Relaxed structures from a DFT study of an O vacancy holding one H in amorphous In-Nb oxide (In:Nb = 5:1)

They can include metastable forms and reference structures, such as a clean host or a free molecule. Learned potentials proposed many of the starting structures, and made any amorphous part.

A periodic cell (HIn50Nb10O99, charge +1), relaxed in r2SCAN:
160
Lattice="12.9982 0 0 0 12.9982 0 0 0 12.9982" pbc="T T T"
O 5.626 12.257 0.079
In 11.351 12.416 0.293
O 10.296 1.23 0.443
O 2.337 8.937 0.39
In 0.88 7.393 0.546
O 4.331 3.843 0.732
In 8.451 4.08 0.796
Nb 3.808 12.618 0.789
O 8.088 12.207 0.903
O 6.53 7.541 1.04
In 5.544 5.678 1.078
Nb 6.856 0.501 1.239
In 11.101 8.906 1.27
In 5.244 9.257 1.349
O 10.518 10.872 1.343
In 1.132 2.068 1.377
O 1.651 5.596 1.369
O 2.265 0.366 1.487
O 11.98 6.886 1.503
O 9.059 8.448 1.478
In 12.132 4.823 1.641
O 4.914 1.034 1.701
O 0.776 10.848 1.747
O 12.526 0.475 1.827
O 7.616 2.313 1.795
O 3.902 10.988 1.782
In 8.527 10.544 1.982
O 10.114 4.03 2.224
In 10.946 1.909 2.273
O 7.353 5.264 2.252
O 12.673 3.064 2.436
In 4.295 2.876 2.574
In 2.315 9.644 2.558
O 1.271 7.827 2.771
O 6.767 9.638 2.805
In 7.966 7.378 2.886
O 4.002 8.239 2.874
O 2.329 2.852 3.02
O 4.528 5.204 2.959
In 2.722 6.294 3.068
O 6.975 0.088 3.226
In 0.52 12.263 3.279
O 11.276 8.92 3.372
In 12.436 7.306 3.615
In 7.737 1.98 3.949
O 9.821 1.64 3.963
O 9.184 11.123 3.97
O 5.715 2.789 4.101
In 6.319 4.974 4.136
O 12.079 5.299 4.07
O 9.538 6.629 4.247
In 10.043 4.566 4.335
O 1.9 10.702 4.313
O 6.562 7.069 4.361
O 1.978 0.227 4.532
H 8.583 10.597 4.534
O 11.791 12.116 4.527
In 5.243 8.609 4.579
In 1.601 2.286 4.848
In 11.075 10.267 4.829
O 2.164 5.506 4.938
O 8.094 3.946 5.001
O 4.592 10.493 5.024
O 12.548 1.609 5.09
In 6.52 11.963 5.126
In 9.937 12.961 5.226
Nb 3.145 11.786 5.343
O 4.707 0.088 5.392
O 0.358 7.581 5.483
O 8.369 9.051 5.635
O 7.923 0.753 5.835
In 4.974 2.055 5.947
In 0.139 5.406 5.927
O 5.457 4.752 6.043
In 9.789 7.443 6.158
O 3.04 2.503 6.338
In 3.641 5.677 6.331
O 10.912 3.789 6.392
O 4.334 7.661 6.355
O 0.618 3.518 6.46
O 11.597 9.214 6.553
O 9.848 11.05 6.568
Nb 11.928 2.144 6.694
O 10.404 1.044 7.031
O 11.457 6.413 7.036
In 7.261 4.451 7.056
O 2.69 11.577 7.051
Nb 7.99 10.007 7.159
O 8.547 6.096 7.262
Nb 0.276 8.054 7.305
O 6.237 2.526 7.515
O 1.818 9.009 7.645
In 8.394 1.515 7.743
O 1.028 6.409 7.887
O 9.341 8.584 7.981
O 6.614 8.981 7.959
O 0.052 1.603 8.14
In 1.837 2.881 8.105
O 3.306 4.69 8.109
In 10.366 4.955 8.186
In 4.499 8.506 8.192
Nb 10.844 10.263 8.216
O 8.721 3.513 8.347
O 11.939 11.658 8.572
O 8.826 10.918 8.739
O 12.246 8.821 8.773
In 2.167 10.593 8.934
In 4.83 3.523 8.985
In 7.948 7.215 8.977
O 6.382 5.206 9.088
O 3.385 1.948 9.247
In 2.157 5.779 9.607
O 4.054 9.936 9.562
O 1.776 12.412 9.638
O 8.457 0.957 9.729
O 1.15 4.01 9.718
O 3.855 7.165 9.742
In 12.776 0.079 9.982
O 11.345 4.437 9.964
O 9.159 5.773 9.961
O 4.738 12.771 10.119
O 10.555 9.938 10.184
O 6.203 2.641 10.277
In 7.824 4.058 10.31
In 6.606 0.55 10.571
Nb 2.948 0.703 10.636
O 11.57 1.598 10.702
O 1.431 9.53 10.732
O 7.079 11.452 10.679
O 6.947 7.498 10.763
In 12.34 8.932 10.835
Nb 8.905 10.9 10.826
O 4.032 4.383 10.89
In 5.384 6.077 10.915
O 1.26 1.398 11.008
In 12.893 3.174 11.123
O 11.387 7.111 11.229
In 5.052 10.992 11.168
Nb 10.596 5.501 11.445
In 9.668 1.496 11.467
In 3.179 8.28 11.548
O 1.672 6.578 11.565
O 9.801 12.303 11.576
O 9.176 3.515 11.802
O 12.673 11.836 11.788
O 8.654 9.595 12.076
O 3.004 11.876 12.117
O 3.828 1.347 12.212
In 5.321 2.902 12.188
O 6.632 4.709 12.317
O 4.921 9.308 12.285
O 6.985 1.468 12.468
O 11.756 4.488 12.575
In 2.682 4.852 12.633
In 8.028 7.686 12.589
O 4.193 6.516 12.661
In 1.212 10.708 12.666
O 1.242 3.356 12.779
O 9.23 5.98 12.799
O 12.62 9.037 12.869

A periodic cell (HIn50Nb10O99, charge +1), relaxed in HSE06:
160
Lattice="12.9982 0 0 0 12.9982 0 0 0 12.9982" pbc="T T T"
O 5.628 12.259 0.127
In 11.393 12.423 0.309
O 10.364 1.235 0.419
O 2.328 8.932 0.376
In 0.903 7.377 0.549
O 4.337 3.839 0.739
In 8.395 4.083 0.779
Nb 3.797 12.632 0.779
O 6.529 7.553 1.019
O 8.101 12.279 0.963
In 5.543 5.688 1.077
Nb 6.827 0.517 1.261
O 1.76 5.64 1.342
In 11.125 8.902 1.284
O 10.538 10.864 1.3
O 2.271 0.411 1.429
In 1.131 2.106 1.39
In 5.265 9.293 1.352
O 12.012 6.872 1.511
O 9.095 8.435 1.47
In 11.98 4.829 1.609
O 4.887 1.041 1.711
O 0.795 10.867 1.732
O 7.579 2.325 1.801
O 3.886 11.006 1.763
O 12.533 0.478 1.873
In 8.566 10.566 1.936
O 10.052 4.028 2.225
In 10.943 1.896 2.274
O 7.343 5.297 2.255
O 12.628 3.102 2.362
In 2.317 9.654 2.535
In 4.291 2.886 2.581
O 6.838 9.659 2.719
O 1.291 7.83 2.772
In 7.913 7.456 2.875
O 4.008 8.27 2.87
O 2.326 2.837 3.044
O 4.538 5.215 2.95
In 2.744 6.305 3.065
O 6.934 0.117 3.255
In 0.506 12.239 3.298
O 11.342 8.938 3.37
In 12.473 7.306 3.61
O 9.79 1.583 3.917
In 7.722 1.988 3.953
O 9.206 11.115 3.96
O 5.691 2.809 4.129
In 6.318 5.007 4.129
O 12.019 5.323 4.083
In 9.989 4.634 4.309
O 9.47 6.673 4.266
O 6.51 7.119 4.332
O 1.92 10.689 4.301
O 1.98 0.197 4.531
H 8.571 10.621 4.506
In 5.142 8.579 4.641
O 11.791 12.082 4.554
In 1.619 2.245 4.864
O 2.182 5.563 4.946
In 11.056 10.244 4.85
O 8.088 3.955 4.984
O 4.603 10.498 4.998
O 12.564 1.623 5.074
In 6.516 11.967 5.129
In 9.942 12.957 5.213
Nb 3.148 11.766 5.335
O 4.698 0.067 5.409
O 0.306 7.551 5.502
O 8.383 9.061 5.658
O 7.941 0.769 5.855
In 0.124 5.401 5.913
In 4.963 2.023 5.951
O 5.484 4.862 6.035
In 9.773 7.428 6.185
O 3.041 2.493 6.344
O 0.63 3.529 6.446
O 10.929 3.765 6.415
In 3.638 5.692 6.351
O 4.288 7.689 6.427
O 11.551 9.204 6.572
O 9.829 11.036 6.601
Nb 11.95 2.144 6.676
O 10.435 1.038 7.002
O 11.432 6.387 7.043
O 2.716 11.551 7.028
In 7.24 4.453 7.057
Nb 8.018 10.02 7.148
O 8.535 6.085 7.28
Nb 0.206 8.039 7.316
O 6.195 2.564 7.499
O 1.64 9.097 7.612
In 8.443 1.507 7.74
O 1.022 6.444 7.913
O 9.328 8.575 7.998
O 6.646 9.007 7.959
O 0.069 1.606 8.101
In 1.839 2.886 8.102
O 3.315 4.692 8.115
In 10.368 4.92 8.18
O 8.707 3.502 8.318
In 4.609 8.489 8.263
Nb 10.828 10.241 8.256
O 11.927 11.617 8.604
O 12.162 8.762 8.791
O 8.842 10.897 8.77
In 2.179 10.578 8.927
In 4.825 3.508 8.997
In 7.996 7.206 8.999
O 6.384 5.171 9.11
O 3.382 1.937 9.241
In 2.157 5.788 9.596
O 4.057 9.936 9.558
O 1.797 12.393 9.636
O 8.461 0.998 9.735
O 1.161 4.015 9.708
O 3.887 7.16 9.756
In 12.806 0.052 9.989
O 11.335 4.409 9.957
O 9.162 5.728 9.952
O 4.759 12.775 10.129
O 10.556 9.928 10.222
O 6.199 2.629 10.286
In 7.829 4.009 10.286
In 6.624 0.555 10.595
Nb 2.963 0.697 10.626
O 11.614 1.587 10.677
O 1.421 9.513 10.723
O 7.09 11.467 10.698
O 6.975 7.468 10.761
In 12.341 8.885 10.838
Nb 8.908 10.898 10.838
O 4.054 4.366 10.901
In 5.41 6.05 10.915
O 1.289 1.389 10.982
In 12.924 3.167 11.114
O 11.389 7.062 11.214
In 5.056 11.003 11.171
Nb 10.586 5.472 11.42
In 9.726 1.491 11.45
O 1.703 6.57 11.55
In 3.199 8.259 11.564
O 9.789 12.298 11.575
O 9.154 3.483 11.795
O 12.701 11.855 11.812
O 8.618 9.604 12.076
O 3.01 11.88 12.116
O 3.838 1.333 12.187
In 5.314 2.898 12.195
O 6.635 4.69 12.35
O 4.905 9.335 12.295
O 6.934 1.464 12.495
O 11.739 4.468 12.548
In 2.706 4.846 12.622
O 4.228 6.51 12.634
In 8.044 7.683 12.597
In 1.223 10.692 12.649
O 1.26 3.357 12.766
O 9.23 5.964 12.768
O 12.621 8.999 12.866

A periodic cell (HIn50Nb10O99, charge +1), relaxed in r2SCAN:
160
Lattice="12.9982 0 0 0 12.9982 0 0 0 12.9982" pbc="T T T"
O 5.602 12.25 0.077
In 11.315 12.415 0.296
O 10.25 1.225 0.414
O 2.311 8.946 0.39
In 0.841 7.414 0.55
O 4.308 3.865 0.703
In 8.423 4.075 0.776
Nb 3.776 12.63 0.77
O 8.041 12.172 0.953
In 5.531 5.709 1.077
O 6.511 7.576 1.101
Nb 6.828 0.488 1.214
O 2.208 0.397 1.341
In 1.089 2.086 1.341
In 11.042 8.939 1.263
O 1.633 5.614 1.35
In 5.241 9.316 1.363
O 10.49 10.905 1.395
O 11.931 6.923 1.493
O 8.998 8.505 1.56
O 4.875 1.043 1.682
In 12.116 4.864 1.654
O 7.608 2.306 1.786
O 0.788 10.867 1.788
O 3.837 11.014 1.788
O 12.457 0.477 1.858
In 10.901 1.968 2.197
O 10.097 4.072 2.181
In 8.531 10.617 2.2
O 7.342 5.257 2.252
O 12.648 3.078 2.4
In 4.261 2.901 2.53
In 2.29 9.624 2.562
O 1.218 7.826 2.762
O 4.511 5.22 2.939
In 8.069 7.267 2.924
O 3.986 8.26 2.884
O 6.658 9.776 2.89
O 2.302 2.821 2.998
In 2.704 6.327 3.058
O 6.902 0.133 3.231
In 0.369 12.219 3.312
O 11.201 8.961 3.376
In 12.351 7.337 3.617
In 7.712 2 3.935
O 9.858 1.869 3.976
O 12.102 5.287 4.033
O 5.677 2.8 4.057
In 6.288 4.996 4.131
O 9.044 11.411 4.08
In 10.072 4.449 4.344
O 9.608 6.541 4.277
O 2.048 0.128 4.401
O 6.598 7.084 4.358
O 1.82 10.514 4.436
In 5.327 8.691 4.514
O 11.767 11.988 4.616
In 1.605 2.194 4.81
O 2.22 5.531 4.936
In 10.705 10.237 4.851
O 4.609 10.605 4.858
O 8.049 3.956 4.997
In 6.835 11.824 4.981
In 9.998 0.067 5.089
O 12.59 1.503 5.077
Nb 3.054 11.636 5.273
O 0.33 7.559 5.444
O 8.554 9.01 5.629
O 4.839 0.105 5.763
O 7.968 0.762 5.783
In 4.978 2.244 5.938
In 0.205 5.396 5.872
O 5.42 4.724 6.042
In 9.87 7.378 6.199
O 3.005 2.384 6.317
O 4.388 7.759 6.341
O 0.625 3.487 6.397
O 10.916 3.736 6.381
In 3.656 5.798 6.356
O 11.547 9.185 6.539
Nb 11.957 2.108 6.672
O 9.815 11.026 6.7
H 4.848 12.833 6.696
O 10.435 1.006 6.99
In 7.282 4.457 7.047
O 2.793 11.53 7.035
O 11.524 6.341 7.054
Nb 8.089 9.961 7.145
O 8.591 6.062 7.282
Nb 0.246 8.053 7.262
O 6.263 2.549 7.519
O 1.716 9.091 7.581
In 8.427 1.494 7.7
O 1.134 6.438 7.805
O 9.39 8.526 8.032
O 6.713 8.883 7.975
O 0.059 1.61 8.131
In 1.848 2.894 8.068
O 3.328 4.681 8.066
In 10.399 4.91 8.196
In 4.632 8.512 8.225
O 8.747 3.485 8.337
Nb 10.868 10.219 8.265
O 11.989 11.61 8.595
O 12.225 8.733 8.781
O 8.814 10.838 8.81
In 2.18 10.573 8.927
In 4.843 3.538 8.989
In 7.978 7.208 9.002
O 6.399 5.209 9.079
O 3.405 1.953 9.203
In 2.172 5.796 9.568
O 4.073 9.933 9.56
O 1.796 12.406 9.605
O 8.463 0.944 9.695
O 1.154 4.032 9.667
O 3.882 7.17 9.725
In 12.793 0.058 9.986
O 11.356 4.422 9.988
O 9.177 5.748 9.972
O 4.76 12.763 10.064
O 10.609 9.937 10.23
O 6.214 2.642 10.277
In 7.84 4.042 10.281
In 6.618 0.543 10.551
Nb 2.965 0.707 10.591
O 11.589 1.589 10.684
O 1.439 9.532 10.732
O 7.093 11.448 10.748
O 6.956 7.483 10.793
In 12.371 8.886 10.839
O 1.283 1.415 10.948
O 4.038 4.395 10.872
In 5.395 6.077 10.914
Nb 8.916 10.872 10.854
In 12.901 3.186 11.082
In 5.046 11.004 11.175
O 11.411 7.085 11.27
In 9.681 1.492 11.422
Nb 10.585 5.492 11.473
O 1.669 6.597 11.535
In 3.18 8.281 11.554
O 9.811 12.299 11.575
O 9.167 3.505 11.792
O 12.701 11.89 11.831
O 8.719 9.546 12.085
O 3.017 11.866 12.081
O 3.852 1.345 12.159
In 5.32 2.909 12.181
O 6.628 4.707 12.341
O 4.914 9.319 12.3
O 6.974 1.453 12.46
O 11.74 4.47 12.591
In 2.666 4.876 12.61
O 4.186 6.528 12.646
In 7.994 7.7 12.639
O 1.244 3.365 12.734
In 1.21 10.724 12.679
O 9.215 5.995 12.818
O 12.596 9.076 12.882

A periodic cell (HIn50Nb10O99, charge +1), relaxed in HSE06:
160
Lattice="12.9982 0 0 0 12.9982 0 0 0 12.9982" pbc="T T T"
O 5.585 12.254 0.107
In 11.315 12.411 0.309
O 10.278 1.224 0.396
O 2.301 8.945 0.38
In 0.862 7.403 0.563
O 4.31 3.852 0.702
In 8.382 4.068 0.757
Nb 3.759 12.632 0.766
O 8.014 12.198 1.018
In 5.534 5.706 1.066
O 6.516 7.572 1.071
Nb 6.794 0.496 1.232
O 2.218 0.441 1.321
In 1.102 2.133 1.331
O 1.75 5.666 1.327
In 11.054 8.943 1.292
In 5.255 9.32 1.351
O 10.478 10.897 1.377
O 11.958 6.919 1.507
In 11.966 4.876 1.631
O 9.018 8.498 1.566
O 4.858 1.033 1.699
O 7.575 2.302 1.783
O 0.805 10.879 1.795
O 3.824 11.026 1.774
O 12.459 0.485 1.866
In 10.904 1.961 2.186
O 10.04 4.061 2.196
O 7.339 5.272 2.246
In 8.537 10.624 2.218
O 12.616 3.116 2.309
In 4.258 2.902 2.528
In 2.299 9.629 2.549
O 1.241 7.831 2.765
O 4.527 5.221 2.922
In 8.035 7.292 2.91
O 3.999 8.282 2.874
O 6.679 9.744 2.853
O 2.304 2.805 3.013
In 2.74 6.346 3.057
O 6.888 0.145 3.273
In 0.374 12.238 3.299
O 11.235 8.961 3.396
In 12.395 7.345 3.617
O 9.839 1.813 3.928
In 7.708 2.005 3.928
O 12.064 5.311 4.037
O 5.66 2.808 4.067
In 6.29 5.006 4.118
O 9.09 11.378 4.096
O 9.55 6.564 4.298
O 6.563 7.098 4.325
O 2.048 0.087 4.411
In 10.042 4.501 4.351
O 1.887 10.469 4.447
In 5.32 8.706 4.511
O 11.79 11.995 4.615
In 1.633 2.155 4.818
O 2.248 5.598 4.945
In 10.759 10.245 4.873
O 4.651 10.623 4.859
O 12.615 1.532 5.047
O 8.046 3.952 4.981
In 6.832 11.869 5.038
In 10 0.061 5.061
Nb 3.074 11.607 5.273
O 0.3 7.548 5.468
O 8.489 8.991 5.674
O 4.829 0.109 5.801
O 7.984 0.787 5.801
In 4.978 2.239 5.938
In 0.213 5.407 5.851
O 5.442 4.776 6.025
In 9.846 7.377 6.215
O 3.011 2.39 6.316
O 0.633 3.511 6.376
O 10.917 3.724 6.369
In 3.685 5.827 6.362
O 4.398 7.788 6.377
Nb 11.977 2.121 6.635
O 11.521 9.176 6.56
O 9.805 10.983 6.726
H 4.8 12.846 6.731
O 10.469 1.005 6.943
In 7.269 4.458 7.042
O 11.499 6.327 7.046
O 2.828 11.494 7.021
Nb 8.088 9.97 7.144
O 8.578 6.054 7.292
Nb 0.196 8.047 7.282
O 6.228 2.586 7.515
O 1.586 9.153 7.58
In 8.487 1.487 7.696
O 1.109 6.474 7.842
O 9.387 8.519 8.047
O 6.739 8.903 8.016
O 0.065 1.634 8.077
In 1.847 2.912 8.053
O 3.339 4.699 8.059
In 10.402 4.894 8.182
O 8.746 3.478 8.304
In 4.69 8.514 8.259
Nb 10.844 10.192 8.304
O 11.952 11.579 8.638
O 12.168 8.697 8.802
O 8.833 10.82 8.841
In 2.188 10.566 8.93
In 4.837 3.532 8.995
In 8.009 7.206 9.013
O 6.403 5.177 9.092
O 3.391 1.953 9.202
In 2.178 5.808 9.557
O 4.072 9.937 9.557
O 1.802 12.395 9.605
O 8.463 0.983 9.697
O 1.168 4.039 9.653
O 3.905 7.173 9.728
In 12.807 0.019 10.012
O 11.348 4.399 9.972
O 9.178 5.714 9.958
O 4.765 12.771 10.08
In 7.845 4.001 10.248
O 6.208 2.633 10.283
O 10.6 9.918 10.269
In 6.628 0.548 10.562
Nb 2.969 0.713 10.585
O 11.622 1.578 10.662
O 1.423 9.522 10.734
O 6.983 7.444 10.792
O 7.095 11.465 10.754
O 1.294 1.402 10.935
O 4.059 4.388 10.874
In 5.413 6.061 10.905
In 12.364 8.854 10.85
Nb 8.911 10.867 10.86
In 12.924 3.183 11.06
In 5.047 11.015 11.176
O 11.414 7.041 11.253
In 9.726 1.486 11.406
Nb 10.576 5.47 11.444
O 1.698 6.594 11.519
In 3.188 8.268 11.561
O 9.794 12.291 11.575
O 9.143 3.475 11.778
O 12.705 11.889 11.863
O 3.846 1.342 12.139
O 8.666 9.548 12.072
O 3.004 11.874 12.094
In 5.315 2.905 12.18
O 4.89 9.343 12.303
O 6.626 4.686 12.371
O 6.924 1.435 12.482
O 11.715 4.456 12.566
In 2.691 4.883 12.595
O 4.222 6.525 12.619
In 8.012 7.688 12.636
O 1.258 3.384 12.707
In 1.207 10.707 12.676
O 9.222 5.979 12.791
O 12.588 9.042 12.892

A periodic cell (HIn50Nb10O99, charge +1), relaxed in r2SCAN:
160
Lattice="12.9982 0 0 0 12.9982 0 0 0 12.9982" pbc="T T T"
O 5.637 12.26 0.084
In 11.399 12.438 0.299
O 10.342 1.251 0.414
O 2.371 8.92 0.402
In 0.855 7.409 0.57
O 4.321 3.842 0.753
In 8.445 4.077 0.792
Nb 3.81 12.614 0.778
O 8.136 12.262 0.879
In 5.545 5.679 1.113
O 6.502 7.579 1.134
Nb 6.859 0.503 1.216
In 5.031 9.131 1.227
In 11.059 8.928 1.269
O 10.559 10.906 1.348
O 2.249 0.371 1.387
In 1.125 2.063 1.384
O 1.595 5.584 1.36
O 11.922 6.911 1.504
O 8.979 8.567 1.633
O 4.896 1.022 1.714
In 12.143 4.847 1.652
O 7.591 2.339 1.796
O 0.774 10.858 1.766
O 3.86 10.965 1.755
O 12.506 0.462 1.905
In 8.62 10.723 2.136
In 10.945 1.949 2.236
O 10.116 4.062 2.199
O 7.366 5.258 2.288
O 12.677 3.074 2.42
O 6.543 10.061 2.516
In 4.297 2.863 2.588
In 2.258 9.628 2.596
O 1.21 7.805 2.776
H 6.066 10.861 2.785
In 8.145 7.207 2.938
O 3.942 8.2 2.882
O 2.328 2.84 3.022
O 4.515 5.223 2.976
In 2.664 6.26 3.068
O 6.982 0.101 3.2
O 11.245 8.969 3.373
In 0.447 12.194 3.372
In 12.335 7.309 3.632
In 7.701 2.021 3.932
O 9.843 1.847 3.978
O 5.686 2.824 4.144
O 12.106 5.259 4.052
O 9.064 11.365 4.072
In 6.289 5.015 4.172
O 9.652 6.546 4.308
O 6.591 7.153 4.294
In 10.088 4.433 4.362
O 1.932 10.663 4.355
O 2.023 0.183 4.498
In 5.117 8.516 4.637
O 11.775 11.996 4.627
In 1.629 2.229 4.847
O 2.179 5.475 4.944
In 10.731 10.236 4.851
O 4.67 10.474 4.896
O 8.071 3.973 5.005
In 9.974 0.042 5.076
O 12.571 1.543 5.072
In 6.734 11.949 5.194
O 4.81 0.033 5.337
Nb 3.233 11.763 5.3
O 0.32 7.532 5.456
O 8.505 8.99 5.659
O 7.925 0.806 5.8
In 0.173 5.369 5.905
In 4.995 1.965 5.966
O 5.493 4.901 6.089
In 9.878 7.387 6.24
O 3.065 2.453 6.339
O 0.635 3.469 6.441
O 10.927 3.727 6.406
In 3.607 5.675 6.376
O 4.251 7.677 6.402
O 11.51 9.145 6.538
Nb 11.952 2.083 6.68
O 9.797 11.001 6.705
O 10.414 0.987 6.975
O 2.854 11.578 7.026
In 7.283 4.445 7.06
O 11.527 6.324 7.083
Nb 8.069 9.957 7.151
O 8.607 6.048 7.305
Nb 0.236 8.04 7.271
O 6.235 2.546 7.508
O 1.659 9.141 7.545
In 8.431 1.488 7.727
O 1.149 6.446 7.83
O 6.695 8.849 7.975
O 0.07 1.555 8.124
In 1.853 2.846 8.099
O 3.312 4.646 8.123
O 9.376 8.519 8.063
In 10.393 4.899 8.219
In 4.634 8.463 8.248
Nb 10.848 10.201 8.278
O 8.736 3.477 8.357
O 11.975 11.59 8.598
O 12.205 8.717 8.786
O 8.815 10.827 8.833
In 2.199 10.603 8.871
In 4.851 3.518 8.993
In 7.966 7.193 9.02
O 6.399 5.204 9.118
O 3.409 1.939 9.242
O 4.062 9.925 9.525
In 2.153 5.759 9.592
O 1.802 12.402 9.614
O 8.468 0.943 9.719
O 1.134 3.998 9.683
O 3.873 7.135 9.74
In 12.794 0.05 9.972
O 11.353 4.428 10.01
O 9.169 5.743 10
O 4.769 12.765 10.09
O 10.608 9.929 10.25
O 6.212 2.637 10.291
In 7.834 4.036 10.31
In 6.625 0.539 10.581
Nb 2.965 0.692 10.624
O 11.591 1.587 10.666
O 1.445 9.53 10.716
O 6.956 7.477 10.819
In 12.377 8.892 10.842
O 7.104 11.441 10.767
O 4.041 4.382 10.913
Nb 8.932 10.877 10.878
O 1.282 1.395 10.98
In 5.391 6.072 10.954
In 12.898 3.17 11.119
In 5.05 10.989 11.141
O 11.405 7.093 11.28
In 9.696 1.49 11.443
Nb 10.583 5.502 11.489
In 3.127 8.273 11.491
O 1.669 6.573 11.552
O 9.845 12.303 11.572
O 9.178 3.509 11.812
O 12.731 11.87 11.812
O 8.739 9.558 12.131
O 3.037 11.851 12.087
O 3.856 1.331 12.194
In 5.317 2.906 12.203
O 4.899 9.256 12.177
O 6.632 4.705 12.375
O 6.99 1.484 12.468
O 11.749 4.475 12.596
In 2.678 4.852 12.642
O 4.188 6.525 12.703
In 7.984 7.722 12.663
In 1.236 10.712 12.685
O 1.252 3.341 12.766
O 9.216 6.02 12.852
O 12.628 9.051 12.887

A periodic cell (HIn50Nb10O99, charge +1), relaxed in HSE06:
160
Lattice="12.9982 0 0 0 12.9982 0 0 0 12.9982" pbc="T T T"
O 5.634 12.268 0.124
In 11.428 12.434 0.318
O 10.388 1.243 0.4
O 2.353 8.917 0.39
In 0.874 7.396 0.579
O 4.322 3.839 0.754
In 8.402 4.072 0.778
Nb 3.801 12.629 0.761
O 8.134 12.309 0.95
In 5.545 5.694 1.104
O 6.508 7.596 1.11
Nb 6.833 0.514 1.238
In 5.068 9.171 1.227
O 1.699 5.631 1.342
In 11.077 8.927 1.299
O 10.563 10.894 1.319
O 2.264 0.417 1.355
In 1.131 2.103 1.383
O 11.95 6.905 1.522
In 11.998 4.855 1.633
O 9 8.566 1.647
O 4.88 1.026 1.721
O 3.847 10.985 1.728
O 7.559 2.341 1.802
O 0.789 10.872 1.752
O 12.518 0.469 1.927
In 8.647 10.733 2.142
In 10.948 1.935 2.234
O 10.061 4.052 2.215
O 12.641 3.108 2.344
O 7.362 5.284 2.281
O 6.57 10.1 2.483
In 4.291 2.869 2.584
In 2.272 9.642 2.57
O 1.239 7.817 2.78
H 6.113 10.899 2.772
In 8.124 7.228 2.936
O 3.96 8.234 2.869
O 2.325 2.832 3.038
O 4.531 5.234 2.959
In 2.698 6.282 3.064
O 6.952 0.11 3.237
O 11.277 8.959 3.394
In 0.461 12.192 3.369
In 12.391 7.317 3.634
O 9.817 1.786 3.935
In 7.687 2.017 3.936
O 12.067 5.285 4.061
O 9.123 11.329 4.075
O 5.662 2.833 4.155
In 6.29 5.029 4.156
O 9.588 6.556 4.335
O 6.556 7.178 4.257
O 1.952 10.665 4.331
In 10.057 4.476 4.371
O 2.032 0.165 4.5
O 11.798 11.997 4.633
In 5.09 8.521 4.652
In 1.645 2.2 4.854
In 10.787 10.237 4.874
O 4.668 10.478 4.9
O 12.59 1.57 5.05
O 8.062 3.965 4.989
O 2.205 5.536 4.951
In 9.974 0.026 5.051
In 6.713 11.969 5.237
Nb 3.232 11.746 5.3
O 4.793 0.026 5.382
O 0.299 7.52 5.484
O 8.458 8.97 5.696
O 7.932 0.818 5.824
In 0.177 5.378 5.888
In 4.976 1.961 5.967
O 5.519 4.978 6.07
O 3.053 2.448 6.344
In 9.862 7.38 6.258
O 0.633 3.49 6.427
O 10.919 3.707 6.396
In 3.629 5.7 6.383
O 4.252 7.704 6.434
Nb 11.966 2.091 6.649
O 11.486 9.13 6.56
O 9.787 10.956 6.731
O 10.444 0.978 6.933
O 2.843 11.545 7.004
In 7.267 4.439 7.052
O 11.509 6.304 7.078
Nb 8.075 9.949 7.155
O 8.601 6.031 7.315
Nb 0.195 8.031 7.293
O 6.183 2.588 7.497
O 1.547 9.188 7.547
In 8.492 1.471 7.724
O 1.126 6.479 7.873
O 6.716 8.852 8.01
O 0.071 1.57 8.081
In 1.847 2.857 8.091
O 3.321 4.66 8.117
O 9.367 8.507 8.077
In 10.391 4.878 8.205
O 8.729 3.462 8.323
In 4.682 8.457 8.28
Nb 10.829 10.177 8.315
O 11.941 11.562 8.63
O 12.157 8.686 8.805
In 2.203 10.592 8.871
O 8.833 10.807 8.862
In 4.84 3.508 9.002
In 7.984 7.177 9.028
O 6.404 5.175 9.13
O 3.395 1.935 9.239
O 4.067 9.937 9.504
In 2.159 5.766 9.586
O 1.809 12.389 9.612
O 8.468 0.985 9.725
O 1.144 4.003 9.674
O 3.895 7.139 9.748
In 12.81 0.021 9.984
O 11.337 4.4 9.996
O 9.165 5.705 9.991
O 4.781 12.774 10.102
O 6.205 2.629 10.3
In 7.842 3.988 10.276
O 10.604 9.911 10.283
In 6.637 0.545 10.599
Nb 2.97 0.691 10.616
O 11.626 1.575 10.652
O 1.438 9.51 10.719
O 6.975 7.442 10.819
O 7.109 11.457 10.776
O 4.058 4.373 10.915
In 5.408 6.052 10.947
In 12.371 8.855 10.852
Nb 8.929 10.87 10.884
O 1.3 1.384 10.963
In 12.92 3.166 11.106
In 5.052 10.997 11.127
O 11.407 7.045 11.254
In 9.742 1.481 11.435
Nb 10.572 5.476 11.46
O 1.694 6.563 11.54
In 3.137 8.252 11.506
O 9.826 12.293 11.573
O 9.152 3.476 11.805
O 12.743 11.873 11.832
O 8.692 9.559 12.12
O 3.033 11.864 12.087
O 3.858 1.325 12.172
In 5.313 2.905 12.207
O 4.872 9.289 12.184
O 6.629 4.691 12.409
O 6.945 1.474 12.492
O 11.725 4.462 12.574
In 2.698 4.854 12.634
O 1.265 3.352 12.746
O 4.219 6.521 12.674
In 7.998 7.709 12.657
In 1.242 10.695 12.67
O 9.223 6.006 12.827
O 12.618 9.012 12.891
